First-principles data

formula & system & theory & remark & result \\
\hline
cluster of 2 Rh atoms on Si(111) with each top Si atom bonded to one CH$_{3}$ & minimum-energy configuration found, non-reacted with the surface & r²SCAN+rVV10 & this method missed its lab check; may include a change of the surface itself; rests on an intact structure that is metastable against reacting with the surface & E$_{form}$ per atom (vs. bulk metal) 3.61 eV; cohesive energy per atom of the adsorbed cluster, including its bonding to the surface, vs. free atoms (positive = bound) 2.17 eV \\
a 3-atom Cu cluster on α-cristobalite SiO2(101) with 2.4 OSiMe3 and 2.4 OH per nm² & lowest form found, unreacted with the surface & rev-vdW-DF2 & the same calculation in r2SCAN+rVV10 missed its lab check; may include a change of the surface itself; an atom lies within the surface & E$_{form}$ per atom (vs. bulk metal) 1.97 eV; cohesive energy per atom of the adsorbed cluster, including its bonding to the surface, vs. free atoms (positive = bound) 1.63 eV \\
a 3-atom Pd cluster on bare TiN(111), ending in Ti & lowest form found, unreacted with the surface & r²SCAN+rVV10 & this method missed its lab check; the program warned about an electronic state; the slab's magnetism may be an artefact; this method wrongly makes the bulk metal magnetic & E$_{form}$ per atom (vs. bulk metal) -0.69 eV \\